interstitial H near the interface of Al2O3 on As-terminated GaAs(001), 3.5 Å into the amorphous Al2O3 from interface 2, the lower As-terminated (001) face of GaAs against Al2O3, bonded to 1 O at charge +1, bonded to 1 Al at charge -1 / HISS (remark: one site in one model; its depth differs with its charge; the same calculation in HSE06 missed its lab check) / transition level above valence band of GaAs (+1/-1): 0.32 eV
bixbyite In<sub>2</sub>O<sub>3</sub> (space group Ia-3, #206), Sn–Zn defect pair (SnIn–ZnIn), ground-state configuration in each charge state / HSE06 (remark: not checked against measurements) / change in formation energy at a hydrostatic volume change of -1.5% (charge 0): -98 meV / change in formation energy at a hydrostatic volume change of +1.5% (charge 0): 89 meV / change in formation energy at -2% biaxial strain in the (001) plane in the most favourable orientation (charge 0): -138 meV / change in formation energy at +2% biaxial strain in the (001) plane in the most favourable orientation (charge 0): 113 meV / change in formation energy at -1% strain under uniaxial stress along [110] in the most favourable orientation (charge 0): -41 meV / change in formation energy at +1% strain under uniaxial stress along [110] in the most favourable orientation (charge 0): 4 meV
Co-doped Σ3 (112)[1-10] symmetric tilt grain boundary of fcc Ir, solute in place of Ir, solute density per area 1.38 nm⁻² / PBEsol + Landauer transport (remark: the same calculation in r2SCAN missed its lab check on pure metals' clean boundaries; what a magnetic solute adds depends strongly on the functional; may not be converged) / specific resistance added to the clean boundary's: 0.032 fΩ m² / specific resistance: 0.595 fΩ m² / mean electron reflection probability: 54.5 % / Landauer conductance per area: 0.9162 ×10¹⁵ S/m²
4H-SiC, C–C defect pair (CSi–CSi), 4H polytype, charge +1, spin 1/2, on the quasi-cubic site of Si and the quasi-cubic site of Si, about C1 symmetry, nucleus: Si with 4 C at 1.88 to 1.92 Å, 4.29 Å from the atom with the most spin / HSE06 / net spin on the atom (in its Voronoi cell): 0.014 electrons / net s spin on the atom (in its PAW sphere): 0.002 electrons / net p spin on the atom (in its PAW sphere): 0.007 electrons / net d spin on the atom (in its PAW sphere): 0.001 electrons
an O vacancy with added OH near the interface of nitrided SiO2 on the polar faces of 4H-SiC, 0.9 Å into the amorphous SiO2 from interface 1, the Si face, (0001), of 4H-SiC against nitrided SiO2 / HSE06 (remark: one site in one model; a lower structure may be missing; not checked against measurements) / binding energy (positive if bound) relative to a free OH radical (charge +1 before and after): 6.32 eV / binding energy (positive if bound) relative to a free OH radical (charge 0 before and after): 3.12 eV / binding energy (positive if bound) relative to a free OH radical (Fermi level at the VBM of 4H-SiC): 5.86 eV / binding energy (positive if bound) relative to a free OH radical (Fermi level at mid-gap of 4H-SiC): 4.79 eV / binding energy (positive if bound) relative to a free OH radical (Fermi level at the CBM of 4H-SiC): 3.39 eV
2H-MoSe<sub>2</sub>, substitutional Rh impurity at the Mo site (RhMo), each chemical potential set to the energy per atom of the pure element / r²SCAN+rVV10 with HSE06 band edges (remark: not checked against measurements) / formation energy with Fermi level in mid gap: 3.02 eV / most stable charge with Fermi level in mid gap: 0.00 e
AlCl3 adsorbed on Al/Sc-terminated Al3Sc(111) precovered with 2.5 (MeCp) per nm², 2.03 nm² cell / optB88-vdW//rev-vdW-DF2 (remark: the same calculation in rev-vdW-DF2 missed its lab check on clean surfaces; the surface itself rearranges; the layer rearranges into a higher form than its reference, and a lower one may exist; an adsorbed state may be short-lived; it may split as it lands; may include a further rebuilding of the surface; the clean surface's cell may differ in width) / change in adsorption energy from the clean surface (positive if weaker): 0.41 eV
Ta<sub>5</sub>N<sub>6</sub> (space group P6<sub>3</sub>/mcm, #193), substitutional Ga impurity at the N site (GaN) / optB86b-vdW on r²SCAN geometries (remark: not checked against measurements) / solution energy (against bulk Ga and N2): 4.54 eV
the aqueous conversion of [Mn(C6H4O2)2(H2O)]²⁻ (trigonal bipyramidal, sextet, ligand bound by 4 phenolic O) to [Mn(C6H4O2)2(H2O)2]²⁻ (octahedral, sextet, ligand bound by 4 phenolic O), balanced by liquid water; ligand, in any protonation state: catecholate / ωB97M-V/SMD//B3LYP-D4 with 12 explicit outer waters and a learned potential's vibrations (remark: not checked against measurements; unsure by about 10 kJ/mol) / standard Gibbs energy change at 25 °C: 12.0 kJ/mol
Si<sub>2</sub>Cl<sub>6</sub>* dissociation to 2 SiCl<sub>3</sub>* on Si-terminated C54-phase TiSi<sub>2</sub>(111) with a N(CH<sub>3</sub>)<sub>2</sub> coverage of 3.7 nm⁻², slab cell with a surface area of 1.36 nm² / optB88-vdW//rev-vdW-DF2 (remark: the same calculation in rev-vdW-DF2 missed its lab check on clean surfaces' barriers; only an estimate, as no saddle converged) / activation barrier from the adsorbed reactant: 1.80 eV / energy of the transition state relative to the gas-phase reactant: 1.11 eV
SiO<sub>2</sub> (amorphous, 1.4 free OH/nm²), one impact of a neutral 5 eV F atom, incident along the normal, aimed at a point 0.1 Å from the highest Si atom, on a line that passes 1.28 Å from O at the top and 1.96 Å from H 0.1 Å above the top, slab at 0 K / PBEsol on r²SCAN geometries (remark: not checked against measurements; one trajectory, not a mean; a learned potential made the glass) / lasting energy change (of the relaxed slab holding the F and whatever left it, at rest, over the untouched slab and the free projectile): -1.16 eV
HfO<sub>2</sub> (space group Pca2<sub>1</sub>, #29), N–Sr defect pair (NO–SrHf), charge 0, spin 1/2, on the O site with 3 Hf at a mean 2.10 Å, about C1 symmetry, nucleus: O with 1 N at 1.38 Å and 4 Hf at 2.25 to 2.66 Å, 1.38 Å from the atom with the most spin / PBEsol on HSE06 geometries (remark: the electron may be partly the host's own) / isotropic ¹⁷O hyperfine coupling a: -6.24 MHz / axial ¹⁷O hyperfine coupling b (A∥ = a + 2b): -26.7 MHz / quadrupole coupling eQVzz/h of ¹⁷O: -10.8 MHz / net spin on the atom (in its Voronoi cell): 0.155 electrons
loss of the acetylacetonate ligand from Al(acac)(CH<sub>3</sub>)<sub>2</sub>* giving Al(CH<sub>3</sub>)<sub>2</sub>* + acac* on Mo(111), acac: acetylacetonate / r²SCAN+rVV10//rev-vdW-DF2 (remark: the same calculation in rev-vdW-DF2 missed its lab check) / activation barrier from the adsorbed reactant: 0.63 eV
Al<sub>3</sub>Ir (space group P6<sub>3</sub>/mmc, #194), rearranged defect that started as C on the Ir site / r²SCAN + defect scattering theory (remark: not checked against measurements; the lattice has imaginary phonons in one or more functionals; may not be converged with the cell's size; a host atom left its site as it relaxed; may depend on the cell's size) / residual resistivity in the dilute limit (averaged over directions): 104 μΩ cm per at.% / residual resistivity in the dilute limit (along a): 95.0 μΩ cm per at.% / residual resistivity in the dilute limit (along c): 122 μΩ cm per at.%
AlN (space group P6<sub>3</sub>mc, #186), O replacing N at an edge-type threading dislocation with an a-type Burgers vector, Burgers vector 1/3⟨11-20⟩, line along [0001], glide plane (1-100), core structure: 4 ring, one defect per 10.0 Å of line / HSE06 on r²SCAN geometries (remark: the same calculation in r2SCAN missed its lab check in Si; the clean core has a lower form, which was corrected for) / binding energy to the dislocation (positive if they attract, Fermi level 0.5 eV above the valence band): 1.33 eV / binding energy to the dislocation (positive if they attract, Fermi level 3.72 eV above the valence band): 2.07 eV
lone Ti adatom on the hydroxylated α-Al<sub>2</sub>O<sub>3</sub>(0001) surface at a bridging-OH density of 15.3 nm⁻², with any surface reaction taken into account / r²SCAN+rVV10 (remark: this method missed its lab check; includes the adatoms' reaction with the surface's H; it reacts with the surface, and a lower structure may well be missing) / binding energy against the free atom (positive if bound): 6.21 eV